lambda-tantalum pentoxide, temperature: 1200 by PET-MAD corrected by r²SCAN -> average coefficient of linear thermal expansion between 300 K and 1200 K from MD simulations using a DFT-corrected machine-learning potential 5.9 ppm/°C, max-to-min spread Δα of the lattice-parameter expansion coefficients between 300 and 1200 K in MD simulations using a DFT-corrected interatomic potential 4.8 ppm/°C, magnitude of the mean linear thermal expansion coefficient from 300 to 1200 K 5.9 ppm/°C
SrPt₂Bi₂ [P2₁/m] by r²SCAN+rVV10 -> ΔEf -0.62 eV/atom
DyIrCuGe₂ [P4/nmm] by DFT (PBE) (remark: 4f levels left out) -> calculated E_gap 0.00 eV
BaBiF₆ [P1̄] by G₀W₀@HSE06 -> lowest direct HSE06+G0W0 bandgap 4.82 eV, Eg^dir − Eg (HSE06+G0W0) 0.34 eV
SrRu₃B₂ [P6/mmm], no spin by r2SCAN meta-GGA -> ΔEf -0.19 eV/atom
Re6CoB2 [Pbcn] by r2SCAN meta-GGA -> incompressibility 388 GPa
LiPt₂Zn [P4/mmm] by r2SCAN meta-GGA -> calculated E_gap 0.00 eV
PbCdS₂ [R3̄m] by r2SCAN meta-GGA -> density 6.82 g/cm³, energy above the lowest-energy combination of other phases 56 meV per atom